First-principles data

r²SCAN molecular dynamics predicts that the recoil ejection of GeCl from the surface of initially clean Ge(100)-p(2×2) (asymmetric dimers) with 3.1 HCl/nm² added (one run with GeCl recoiling as a unit at an initial 6.964 eV along the outward normal, bound to the surface by 3 Ge–Ge bonds, its Ge starting 2.03 Å below the uppermost atom, 1.28 nm² supercell at 0 K) has an atomic-sphere magnetic moment of the GeCl group at t = 161.39 fs of 0.00 Bohr magnetons, an atomic-sphere magnetic moment of the GeCl group at t = 200.99 fs of 0.24 Bohr magnetons and an atomic-sphere magnetic moment of the GeCl group at t = 247.19 fs of 0.32 Bohr magnetons.